Computed values

According to r²SCAN+D3(BJ)-ATM+SOC, a neutral Bi vacancy in ZrBi (P213) (32-atom cell) has a D(E) averaged from about 0.4 eV below to about 0.4 eV above EF of 0.585 states/eV per atom.

At the r²SCAN level, the strontium copper bismuth sulfide SrCuBiS3 (#11) shows a minimum nearest-neighbour distance of 2.371 Å.